First-principles data

polar orthorhombic (Pca21) HfO2 with Sn on 6.25% of the cation sites, (111) film at 0% biaxial strain, one quasi-random Hf30Sn2O64 cell, uniform polarization reversal with oxygen crossing the cation planes, through Pbcm
functional: LDA
remark: the same calculation in r2SCAN+rVV10 missed its lab check; real films switch at far lower fields
intrinsic coercive field from the maximum slope of the switching path, forward: 18.0 MV/cm
intrinsic coercive field from the maximum slope of the switching path, backward: 18.6 MV/cm

Ca-doped wurtzite ZnO with Ca on 8.33% of cation sites, -2% biaxially strained (0001) film, disorder represented by a single Zn$_{44}$Ca$_4$O$_{48}$ SQS, concerted polarization flip through the flat-layered hexagonal structure
functional: r2SCAN+rVV10
remark: this method missed its lab check; real films switch at far lower fields
intrinsic coercive field from the maximum slope of the switching path, forward: 37.4 MV/cm
intrinsic coercive field from the maximum slope of the switching path, backward: 37.4 MV/cm

wurtzite AlN with Zn on 16.7% of the cation sites and Ti on 16.7% of the cation sites, (0001) film at -2% biaxial strain, one quasi-random Al32Zn8Ti8N48 cell, uniform polarization reversal through the layered hexagonal structure
functional: r2SCAN
remark: the same calculation in r2SCAN+rVV10 missed its lab check; real films switch at far lower fields
intrinsic coercive field from the maximum slope of the switching path, forward: 38.7 MV/cm
intrinsic coercive field from the maximum slope of the switching path, backward: 37.3 MV/cm

wurtzite GaN with Ca on 16.7% of the cation sites and Hf on 16.7% of the cation sites, (0001) film at 0% biaxial strain, one quasi-random Ga32Ca8Hf8N48 cell, uniform polarization reversal through the layered hexagonal structure
functional: PBEsol
remark: the same calculation in r2SCAN+rVV10 missed its lab check; real films switch at far lower fields
intrinsic coercive field from the maximum slope of the switching path, forward: 25.3 MV/cm
intrinsic coercive field from the maximum slope of the switching path, backward: 26.1 MV/cm

lutetium-doped ZrO$_2$ in the polar Pca2_1 phase, Lu on 6.25% of cation sites with compensating V_O on 1.56% of O sites, ε = 0% (biaxial), (111) film, Zr$_{30}$Lu$_2$O$_{63}$ SQS supercell, uniform P reversal along the tetragonal-mediated path
functional: LDA
remark: the same calculation in r2SCAN+rVV10 missed its lab check; real films switch at far lower fields
intrinsic coercive field from the maximum slope of the switching path, forward: 8.1 MV/cm
intrinsic coercive field from the maximum slope of the switching path, backward: 7.3 MV/cm

polar orthorhombic (Pca21) ZrO2 with Y on 3.12% of the cation sites and V on 3.12% of the cation sites, stress-free, one quasi-random Zr30YVO64 cell, uniform polarization reversal with the polar and spacer layers swapping roles
functional: PBEsol
remark: the same calculation in r2SCAN+rVV10 missed its lab check; real films switch at far lower fields
intrinsic coercive field from the maximum slope of the switching path, forward: 7.9 MV/cm
intrinsic coercive field from the maximum slope of the switching path, backward: 8.3 MV/cm

In-doped wurtzite GaN with In on 8.33% of cation sites, -2% biaxially strained (0001) film, disorder represented by a single Ga$_{44}$In$_4$N$_{48}$ SQS, concerted polarization flip through the flat-layered hexagonal structure
functional: LDA
remark: the same calculation in r2SCAN+rVV10 missed its lab check; real films switch at far lower fields
intrinsic coercive field from the maximum slope of the switching path, forward: 55.7 MV/cm
intrinsic coercive field from the maximum slope of the switching path, backward: 55.2 MV/cm

Sn-substituted Pca2₁ ZrO$_2$, 6.25% of cation sites, (001) film, +2% biaxial strain, Zr$_{30}$Sn$_2$O$_{64}$ SQS cell, homogeneous polarization switching via Pbcm with O crossing the cation planes
functional: LDA
remark: the same calculation in r2SCAN+rVV10 missed its lab check; real films switch at far lower fields
intrinsic coercive field from the maximum slope of the switching path, forward: 13.3 MV/cm
intrinsic coercive field from the maximum slope of the switching path, backward: 13.3 MV/cm

ZrO$_2$, polar orthorhombic phase (Pca21), (101)-oriented film under -3% epitaxial (biaxial) strain, coherent switching by the shift-across (SA) path through Pbcm
functional: r2SCAN
remark: the same calculation in r2SCAN+rVV10 missed its lab check; real films switch at far lower fields
intrinsic coercive field from the maximum slope of the switching path, forward: 11.8 MV/cm
intrinsic coercive field from the maximum slope of the switching path, backward: 11.8 MV/cm

scandium-doped HfO$_2$ in the polar Pca2_1 phase, Sc on 6.25% of cation sites with compensating V_O on 1.56% of O sites, ε = -1% (biaxial), (001) film, Hf$_{30}$Sc$_2$O$_{63}$ SQS supercell, uniform P reversal, spacer and polar layers trading places
functional: LDA
remark: the same calculation in r2SCAN+rVV10 missed its lab check; real films switch at far lower fields
intrinsic coercive field from the maximum slope of the switching path, forward: 14.8 MV/cm
intrinsic coercive field from the maximum slope of the switching path, backward: 13.7 MV/cm

magnesium-doped ZrO$_2$ in the polar Pca2_1 phase, Mg on 6.25% of cation sites with compensating V_O on 3.12% of O sites, (111) film, 0% biaxial strain, Zr$_{30}$Mg$_2$O$_{62}$ SQS cell, homogeneous polarization switching via Pbcm with O crossing the cation planes
functional: PBEsol
remark: the same calculation in r2SCAN+rVV10 missed its lab check; real films switch at far lower fields
intrinsic coercive field from the maximum slope of the switching path, forward: 17.8 MV/cm
intrinsic coercive field from the maximum slope of the switching path, backward: 15.5 MV/cm

Li-Si co-doped wurtzite AlN with 2.08% Li and 4.17% Si on the cation sites, σ = 0, Al$_{45}$Si$_2$LiN$_{48}$ SQS (one configuration), homogeneous P reversal, wurtzite → h-BN-like → inverted wurtzite
functional: LDA
remark: the same calculation in r2SCAN+rVV10 missed its lab check; real films switch at far lower fields
intrinsic coercive field from the maximum slope of the switching path, forward: 27.1 MV/cm
intrinsic coercive field from the maximum slope of the switching path, backward: 27.3 MV/cm

polar o-HfO$_2$ co-doped on the cation sublattice with Si (6.25%) and Sn (6.25%), zero stress, single Hf$_{28}$Si$_2$Sn$_2$O$_{64}$ SQS cell, homogeneous polarization switching with polar and spacer layers interchanged
functional: LDA
remark: the same calculation in r2SCAN+rVV10 missed its lab check; the polar phase is strongly distorted; real films switch at far lower fields
intrinsic coercive field from the maximum slope of the switching path, forward: 11.2 MV/cm
intrinsic coercive field from the maximum slope of the switching path, backward: 11.0 MV/cm

polar orthorhombic (Pca21) ZrO$_2$ with La on 3.12% of the cation sites and Cl on 1.56% of the anion sites, σ = 0, Zr$_{31}$LaO$_{63}$Cl SQS (one configuration), homogeneous P reversal through Pbcm, O anions traversing the metal planes
functional: r2SCAN+rVV10
remark: this method missed its lab check; real films switch at far lower fields
intrinsic coercive field from the maximum slope of the switching path, forward: 13.9 MV/cm
intrinsic coercive field from the maximum slope of the switching path, backward: 12.8 MV/cm

Zn-Ti co-doped wurtzite AlN with 8.33% Zn and 8.33% Ti on the cation sites, -3% biaxially strained (0001) film, disorder represented by a single Al$_{40}$Zn$_4$Ti$_4$N$_{48}$ SQS, concerted polarization flip through the flat-layered hexagonal structure
functional: r2SCAN+rVV10
remark: this method missed its lab check; real films switch at far lower fields
intrinsic coercive field from the maximum slope of the switching path, forward: 46.7 MV/cm
intrinsic coercive field from the maximum slope of the switching path, backward: 46.4 MV/cm

polar o-HfO$_2$ co-doped on the cation sublattice with Al (6.25%) and Mo (3.12%), zero stress, single Hf$_{29}$Al$_2$MoO$_{64}$ SQS cell, homogeneous polarization switching with polar and spacer layers interchanged
functional: PBEsol
remark: the same calculation in r2SCAN+rVV10 missed its lab check; real films switch at far lower fields
intrinsic coercive field from the maximum slope of the switching path, forward: 9.8 MV/cm
intrinsic coercive field from the maximum slope of the switching path, backward: 10.5 MV/cm

polar orthorhombic (Pca21) ZrO2 with Er on 6.25% of the cation sites and compensating vacancies on 1.56% of the O sites, (111) film at 0% biaxial strain, one quasi-random Zr30Er2O63 cell, uniform polarization reversal with oxygen crossing the cation planes, through Pbcm
functional: r2SCAN+rVV10
remark: this method missed its lab check; real films switch at far lower fields
intrinsic coercive field from the maximum slope of the switching path, forward: 15.9 MV/cm
intrinsic coercive field from the maximum slope of the switching path, backward: 14.3 MV/cm